Computed values

Compound & Symmetry & System & Theory & Result \\
\hline
FePd5 & P-62m & - & SevenNet-l3i5 (machine-learned potential) & lowest ω$_{opt}$(Γ) (< 0 if imaginary) 92.42 cm⁻¹ \\
ordered Ge$_{0.5}$Si$_{3.5}$C & R3m & - & PET-MAD-S 1.6 (machine-learned potential) & lowest ω$_{opt}$(Γ) (< 0 if imaginary) 82.71 cm⁻¹ \\
Al$_{3}$GaLa & I4mm & - & HSE06 hybrid DFT & lowest ω$_{opt}$(Γ) (< 0 if imaginary) 97.44 cm⁻¹ \\
TiAuZnAl & Pmmm & on the lattice of TiAuZnGa & HSE06 hybrid DFT & lowest ω$_{opt}$(Γ) (< 0 if imaginary) 93.93 cm⁻¹ \\
ZnTi$_{2}$Hf & P4/mmm & - & GAM & lowest ω$_{opt}$(Γ) (< 0 if imaginary) 123.3 cm⁻¹ \\
Ga$_{2}$In$_{3}$Sc$_{3}$N$_{8}$ & P2/m & -2.4% biaxial strain parallel to (010) & DFT (PBEsol) & lowest ω$_{opt}$(Γ) (< 0 if imaginary) 103.0 cm⁻¹; orientationally averaged electronic relative permittivity ε$_{r}$,∞ 9.339; long-wavelength index of refraction (isotropic average) 3.056 \\
In$_{2}$Al$_{5}$As$_{4}$Bi$_{3}$ & R3m & uniaxial ε_[1$\bar{1}$00] = +1.6%, ε$_{⊥}$ = 0 & MACE-MPA-0 (machine-learned potential) & lowest ω$_{opt}$(Γ) (< 0 if imaginary) 18.92 cm⁻¹ \\
PdAl & P213 & - & EAM (force field) & lowest ω$_{opt}$(Γ) (< 0 if imaginary) 48.30 cm⁻¹ \\